DFT results

We ran r2SCAN+SOC on Mo3Zr3N4 (R32, No. 155) and found that its density of states within about 0.2 eV of the Fermi energy is 0.495 states/eV per atom. When CuIn2Pt3 (P-3m1, No. 164) is calculated with DFT (PBEsol), the density of states within about 0.2 eV of the Fermi energy is 0.430 states/eV per atom, the polarization-averaged intraband plasma energy is 5.530 eV, the unscreened plasma energy in the basal plane is 5.419 eV, the c-axis Drude plasma frequency is 5.745 eV, the bulk resistivity × MFP, directional mean is 12.06 10⁻¹⁶ Ω m² and the bulk resistivity × MFP, basal plane is 11.60 10⁻¹⁶ Ω m².